- WRh3Al2 (#123): GGA-PBEsol density of states within about 0.2 eV of the Fermi level 0.327 states/eV per atom, shear modulus (Hill average) 137.8 GPa, Young's modulus (Hill average) 348.5 GPa, elastic constant C11 454.6 GPa, elastic constant C12 122.5 GPa, elastic constant C13 177.7 GPa